{"formula": "reaction Mo(N(CH3)2)4(g) + SiH2Cl2(g) → Mo(N(CH3)2)3(SiHCl2)(g) + HN(CH3)2(g)", "xc": "ωB97X-D3(BJ)", "R_Mo–N (reacting bond in reactant 1) [Å]": 1.93, "BO_Mayer(Mo–N) of the reacting bond in reactant 1": 0.96, "Hirshfeld charge of Mo in the first reactant [e]": 0.64, "R_H–Si (reacting bond in reactant 2) [Å]": 1.47, "H-Si Mayer BO (reacting bond, reactant 2)": 0.94}